Computed values

[HSE06+SOC] PdBaAs2 (Cmcm), hole transport: (S²σ/τ)_max at T = 300 K = 0.36 ×10¹⁰ W/(m K² s), (S²σ/τ)_max at T = 600 K = 0.15 ×10¹⁰ W/(m K² s)